First-principles data

Pu$_{3}$Sn (P4mm)
functional: PBEsol+SOC
net magnetic moment μ: 0.00 μB/atom

C$_{7}$H$_{6}$N$_{4}$O (P$\bar{1}$)
functional: r²SCAN+D3(BJ)
hole effective mass (harmonic mean over directions): 4.612 mₑ